Simulation summary

r2SCAN run on amorphous InGaZnO₄ quenched at 3 K/ps, O atom (bonded to 1 In and 2 Ga; 3.86 Å from the defect) at an O vacancy (charge +2; the missing O was bonded to 1 In, 1 Ga and 1 Zn; nearest metals Zn at 2.3 Å, Zn at 2.8 Å, Ga at 3.0 Å, Ga at 3.0 Å and In at 3.2 Å) (remark: such values missed their lab check; a learned potential made the glass) finished: quadrupole coupling C_Q of ¹⁷O = 3.99 MHz, field-gradient asymmetry η = 0.80